| formula | theory | remark | result |
|---|---|---|---|
| Pm-3m FeRh(111) on R-3m GaGeTe(0001) | r2SCAN+rVV10 | this method failed a lab check: work of separation | ideal work of separation 1.31 J/m2 |
| NiAs (10$\bar{1}$0) [P6$_3$/mmc]/BiGaO$_3$ (100) [Pcca] interface, coincidence cell 2 | r2SCAN+rVV10 | - | shortest distance across the interface 1.82 Å; interface dipole 1.32 eV |
| Cr$_5$B$_3$ (001) [I4/mcm]/Au (100) [Fm$\bar{3}$m] interface, coincidence cell 4 | r2SCAN+rVV10 | - | ideal work of separation 3.78 J/m2; shortest distance across the interface 2.52 Å; contact potential -0.574 eV |
| ZrO$_2$ (100) [P4$_2$/nmc]/RuTe$_2$ (110) [Pa$\bar{3}$] heterojunction | r2SCAN+rVV10 with HSE06 band edges | - | valence band offset E$_v$(ZrO$_2$) − E$_v$(RuTe$_2$) -2.45 eV; conduction band offset E$_c$(ZrO$_2$) − E$_c$(RuTe$_2$) 2.54 eV |
| ZnS (110) [F$\bar{4}$3m] covered by MoSi$_2$ (001) [I4/mmm] | r2SCAN+rVV10 with HSE06 band edges | this method failed a lab check: a barrier's change between two metals on one substrate | φ$_{Bn}$ 1.36 eV; φ$_{Bp}$ 2.04 eV |
| K$_{0.5}$Na$_{0.5}$TaO$_3$/BaSnO$_3$ heterostructure grown on PrScO$_3$(001) | a dielectric-dependent hybrid with spin–orbit coupling | - | valence band offset E$_v$(K$_{0.5}$Na$_{0.5}$TaO$_3$) − E$_v$(BaSnO$_3$) 0.358 eV; computed energy gap of K$_{0.5}$Na$_{0.5}$TaO$_3$ 3.76 eV; computed energy gap of BaSnO$_3$ 3.55 eV |
| ScAlO$_3$ (001) [Pnma]/Hf$_2$N$_2$S (01$\bar{1}$1) [P$\bar{3}$m1] heterojunction | r2SCAN+rVV10 with HSE06 band edges | - | valence band offset E$_v$(ScAlO$_3$) − E$_v$(Hf$_2$N$_2$S) -2.51 eV; conduction band offset E$_c$(ScAlO$_3$) − E$_c$(Hf$_2$N$_2$S) 2.28 eV |
| HfO$_2$ (010) [Pbca]/BaMoO$_4$ (101) [I4$_1$/a] interface | r2SCAN+rVV10 | - | ideal work of separation 1.03 J/m2; shortest distance across the interface 2.14 Å; interface dipole 3.11 eV |
| LiO (11$\bar{2}$0) [P6$_3$/mmc]/TiO$_2$ (100) [P4$_2$/mnm] interface, coincidence cell 3 | r2SCAN+rVV10 | - | ideal work of separation 1.44 J/m2; shortest distance across the interface 1.79 Å; interface dipole -2.53 eV |
| BP (001) covered by ZrB$_2$ | r2SCAN with HSE06 band edges | this method failed a lab check: a barrier's change between two contacts on one III–V crystal; this method failed a lab check: a barrier's change between two nitrides or other such compounds on Si or Ge | φ$_{Bn}$ 1.03 eV; φ$_{Bp}$ 0.918 eV |
| vertical YOBr/GeBi$_2$Te$_4$ heterostructure of monolayers | r2SCAN+rVV10 | - | interfacial binding energy (E$_b$) 11.6 meV/Å²; d$_{int}$ 3.65 Å; interface dipole -0.0987 eV |
| TaB$_2$ (10$\bar{1}$1) [P6/mmm]/CdSe (10$\bar{1}$0) [P6$_3$mc] interface, coincidence cell 3 | r2SCAN+rVV10 | this method failed a lab check: work of separation | ideal work of separation 0.951 J/m2 |
| I41/amd NbBO4(100) on I-42d CuGaSe2(101) | r2SCAN+rVV10 | - | ideal work of separation 0.409 J/m2; shortest distance across the interface 1.96 Å; interface dipole -0.0117 eV |
| P41212 Ti5Si4(001) on P4/nmm LaOF(001) | r2SCAN+rVV10 | this method failed a lab check: work of separation | ideal work of separation 1.75 J/m2 |
| I-42d MgGeP2(001) on I-43m Li3NbO4(100) | r2SCAN+rVV10 with HSE06 band edges | - | valence band offset E$_v$(MgGeP$_2$) − E$_v$(Li$_3$NbO$_4$) 3.34 eV; conduction band offset E$_c$(MgGeP$_2$) − E$_c$(Li$_3$NbO$_4$) -0.0570 eV |
| Sb$_2$Se$_3$ (101) [Pnma]/BaTi$_2$O$_5$ (10$\bar{1}$) [C2] heterojunction | r2SCAN+rVV10 with HSE06 band edges | - | valence band offset E$_v$(Sb$_2$Se$_3$) − E$_v$(BaTi$_2$O$_5$) 1.62 eV; conduction band offset E$_c$(Sb$_2$Se$_3$) − E$_c$(BaTi$_2$O$_5$) -0.611 eV |